MN12-SX predicts that HZnOF in Pnma (sheared by +4.5% between the [100] and [010] axes) has a calculated E_g of 4.59 eV. Measurements on unstrained HZnOF (Pna21) find an optical gap of 3.6 eV (298 K, direct transition assumed, UV-Vis Tauc plot).
HSE06 predicts that Zn4HgSTe4 in R3m has a calculated E_g of 0.65 eV.